Computed values

H-doped ZnO (P63mc, 2.78% of O sites substituted, 1.2×10²¹ cm⁻³), neutral dopant in a 3m configuration, repeated periodically, cell clamped at the dopant-free r2SCAN lattice by DFT (r2SCAN) (remark: not checked against measurements; another form is close in energy, and other methods may prefer it) => mean nearest-neighbour distance of hydrogen 2.021 Å, min. NN distance of H 2.013 Å, largest first-shell H–neighbor separation 2.024 Å, shift of H away from its nominal lattice site 0.01 Å, mean undoped-host bond length at the substitution site 1.973 Å, mean stress-free linear lattice strain 0.085 %
H-doped ZnO (P63mc, 6.25% of O sites substituted, 2.6×10²¹ cm⁻³), neutral dopant in a 3m configuration, repeated periodically, cell clamped at the dopant-free r2SCAN lattice by DFT (r2SCAN) (remark: not checked against measurements; another form is close in energy, and other methods may prefer it) => mean nearest-neighbour distance of hydrogen 2.014 Å, min. NN distance of H 2.007 Å, largest first-shell H–neighbor separation 2.037 Å, shift of H away from its nominal lattice site 0.00 Å, mean undoped-host bond length at the substitution site 1.973 Å, mean stress-free linear lattice strain 0.175 %